Calculated properties

Crystal  Symmetry  Case  Method  Remark  Result
ScGeSe3  Cmc21  under biaxial strain of +1% in the (010) plane, other dimensions fixed  r²SCAN+rVV10  -  wavenumber of the lowest-lying optical phonon at the Brillouin zone centre (negative if imaginary) 17.39 cm-1
Ag2TeF6  P-31m  -  PBEsol  doubtful: it relaxed to a cell whose proportions differ from the given one's by over 8%  wavenumber of the lowest-lying optical phonon at the Brillouin zone centre (negative if imaginary) -93.20 cm-1; average high-frequency dielectric constant 3.780; polarization-averaged long-wavelength refractive index 1.944; birefringence n_∥ − n_⊥ relative to the optic axis 0.085
Cu4Mo  R-3m  using the MoPd4 cell parameters  EAM (force field)  -  wavenumber of the lowest-lying optical phonon at the Brillouin zone centre (negative if imaginary) 32.89 cm-1
LaSc2In  P4/mmm  on the lattice of LaY2In  PBEsol  -  wavenumber of the lowest-lying optical phonon at the Brillouin zone centre (negative if imaginary) 72.77 cm-1